the rubidium potassium vanadium chloride Rb$_{2}$KV$_{3}$Cl$_{18}$ [Imm2, no. 44] was studied in DFT (r2SCAN) (remark: doubtful: it includes the strain energy of another functional's geometry), where its energy of mixing from KVCl6 and RbVCl6 in the F-43m structure equals 0.089 meV/atom.